Simulation summary

| compound | space group | case | method | remark | result |
|---|---|---|---|---|---|
| Mn3Pt7 | C2/m | -2% uniaxial strain along [010] | r²SCAN | - | first-shell Pt bond distance (max.) 2.839 Å; ⟨ε_⊥⟩ 0.819 % |
| CoPtNi2Si5 | Imm2 | +3% biaxial strain in the (001) plane | r²SCAN | - | first-shell Pt bond distance (max.) 2.756 Å; perpendicular strain ε_⊥ along the (001) normal -3.902 % |
| PtAg3Cu4 | Pmm2 | +1.5% biaxial strain in the (100) plane | r²SCAN | - | first-shell Pt bond distance (max.) 2.881 Å; perpendicular strain ε_⊥ along the (100) normal -2.107 % |
| Co4PtNi3 | C2/m | -2.25% biaxial strain in the (100) plane | GGA-PBEsol | - | first-shell Pt bond distance (max.) 2.572 Å; perpendicular strain ε_⊥ along the (100) normal 1.412 % |
| IrPt2PdSi4 | Pm | +2% biaxial strain in the (010) plane | r²SCAN | - | first-shell Pt bond distance (max.) 2.986 Å; perpendicular strain ε_⊥ along the (010) normal -2.466 % |
| Co3PtCu4 | P2/m | +1.6% biaxial strain in the (001) plane | r²SCAN | - | first-shell Pt bond distance (max.) 2.684 Å; perpendicular strain ε_⊥ along the (001) normal -2.567 % |
| NiPtBi3 | P21/m | at 2 GPa | r²SCAN | - | first-shell Pt bond distance (max.) 3.019 Å; dilatation ΔV/V -2.799 % |
| Pt2CuAl | P2/m | -2% uniaxial strain along [001] | r²SCAN | - | first-shell Pt bond distance (max.) 2.937 Å; ⟨ε_⊥⟩ 1.052 % |
| AgPtCu2 | P2/c | +1% biaxial strain in the (001) plane | r²SCAN | - | first-shell Pt bond distance (max.) 2.823 Å; perpendicular strain ε_⊥ along the (001) normal -0.831 % |
| Fe6Pt5Ni | Immm | +1% biaxial strain in the (100) plane | GGA-PBEsol | - | first-shell Pt bond distance (max.) 2.755 Å; perpendicular strain ε_⊥ along the (100) normal -1.227 % |
| Mn2FePtNi8 | Cm | -1.6% biaxial strain in the (100) plane | GGA-PBEsol | - | first-shell Pt bond distance (max.) 2.543 Å; perpendicular strain ε_⊥ along the (100) normal 1.204 % |
| Y4PtGa3 | Imm2 | at 1.5 GPa | r²SCAN | - | first-shell Pt bond distance (max.) 3.030 Å; dilatation ΔV/V -1.817 % |
| C10H14O4Pt | P-1 | - | HSE06+D3 | - | first-shell Pt bond distance (max.) 1.985 Å |
| TiWPt2Al4 | Pmm2 | -1% biaxial strain in the (001) plane | r²SCAN | - | first-shell Pt bond distance (max.) 2.867 Å; perpendicular strain ε_⊥ along the (001) normal 0.874 % |
| TaPtS4 | P2/m | at 1 GPa | r2SCAN+D3(BJ) | - | first-shell Pt bond distance (max.) 2.420 Å; dilatation ΔV/V -2.618 % |
| YbPt5 | Cm | -2% biaxial strain in the (001) plane | GGA-PBEsol | - | first-shell Pt bond distance (max.) 3.345 Å; perpendicular strain ε_⊥ along the (001) normal 1.881 % |
| MnFe3PtNi | Pmm2 | - | GGA-PBEsol | doubtful | first-shell Pt bond distance (max.) 2.608 Å |
| SnPt2Se6 | C2/m | -1% uniaxial strain along [010] | r2SCAN+D3(BJ) | - | first-shell Pt bond distance (max.) 2.514 Å; ⟨ε_⊥⟩ 0.289 % |
| PtPdGe2 | Pmn21 | +0.75% biaxial strain in the (001) plane | r²SCAN | - | first-shell Pt bond distance (max.) 3.003 Å; perpendicular strain ε_⊥ along the (001) normal -0.776 % |
| ZrPtSi | Pnma | +2.4% uniaxial strain along [100] | r²SCAN | - | first-shell Pt bond distance (max.) 2.632 Å; ⟨ε_⊥⟩ -0.664 % |
| Mo2IrAg2Pt3 | Pmm2 | -2% uniaxial strain along [001] | r²SCAN | - | first-shell Pt bond distance (max.) 2.828 Å; ⟨ε_⊥⟩ 0.652 % |
| Fe2PtNi9 | Cmmm | +1.5% uniaxial strain along [001] | GGA-PBEsol | - | first-shell Pt bond distance (max.) 2.546 Å; ⟨ε_⊥⟩ -0.549 % |
| MnPt7 | Cmmm | +1.5% biaxial strain in the (001) plane | GGA-PBEsol | - | first-shell Pt bond distance (max.) 2.884 Å; perpendicular strain ε_⊥ along the (001) normal -1.966 % |
| SnPtO4 | Cmmm | -0.75% biaxial strain in the (100) plane | r²SCAN | - | first-shell Pt bond distance (max.) 2.004 Å; perpendicular strain ε_⊥ along the (100) normal 0.263 % |